Compound  Symmetry  System  Method  Result  measured
triclinic AuCu₄PO₄  P1̄  -  r²SCAN+rVV10  formation energy -1.1 eV per atom  -
monoclinic Tm₂Sr₃Si₅  P2₁/m  -  r2SCAN  formation energy -0.6 eV per atom  -
cubic indium(III) nitride  -  -  r2SCAN  formation energy -0.1 eV per atom  InN (wurtzite, P63mc): formation enthalpy = -21 kJ/mol (298 K)
monoclinic ferric titanate  C2/m  -  r²SCAN+U  formation energy -2.2 eV per atom  Fe2TiO5 (pseudobrookite, Cmcm): formation enthalpy = -1753.5 kJ/mol (298 K)
BaAlSn3  R-3m  -  r2SCAN  density 5.24 g/cm³; energy above competing phases 65 meV/atom; cohesive energy 3.43 eV/atom; states at Fermi level 0.11 per eV per atom  -
wurtzite-derived Mg₂SbN₃  Cmc2₁  (1 0 0) face  r²SCAN+rVV10  ionization energy 5.1 eV  -
rhombohedral Pd₁₅P₂  R3̄  (202̄5) face  r2SCAN  surface energy 1.4 J/m²  -
hexagonal Mn₃ErB₂  P6/mmm  -  r2SCAN  formation energy -0.4 eV per atom  -